Simulation summary

| crystal | space group | system | method | electron work function [eV] | measured |
|---|---|---|---|---|---|
| titanium tungsten carbide Ti3W10C13 | R-3m | (01-18) surface | DFT-r2SCAN | 5.00 | - |
| intermetallic CaPd2Ga2(112) surface | P4/nmm | - | DFT-r2SCAN | 3.96 | - |
| copper manganese selenide CuMnSe2 | I-42d | (102) surface | DFT-r2SCAN | 5.70 | - |
| intermetallic Ta3W5Mo4(40-1) surface | C2/m | - | DFT-PBEsol | 4.71 | - |
| AlB2-type magnesium diboride(10-13) surface | P6/mmm | - | DFT-r2SCAN | 4.42 | - |
| TaB | Cmcm | (041) surface | DFT-r2SCAN | 4.65 | TaB (Cmcm): work function = 2.89 eV |
| intermetallic TiMo2Au(111) surface | P42/mmc | - | DFT-r2SCAN | 4.07 | - |
| intermetallic Mo5Ga(20-21) surface | P-3m1 | - | DFT-r2SCAN | 3.83 | - |
| intermetallic Ti4CuAu3(010) surface | Pmm2 | - | DFT-PBEsol | 4.51 | - |
| La3BN(010) surface | Pnma | - | DFT-r2SCAN | 2.44 | - |
| calcium zirconium oxide Ca3Zr4O4 | P-3m1 | (01-11) surface | DFT-r2SCAN | 2.95 | - |
| HfSb2 | C2/m | (001) surface | r2SCAN+rVV10 | 4.90 | - |